Ag2HfSO6 [Fm-3m, no. 225], at 10 GPa by r2SCANh => calculated lowest direct bandgap 4.367 eV
TiTeSe [P-3m1, no. 164] by r2SCAN+rVV10 => E_form -1.07 eV atom⁻¹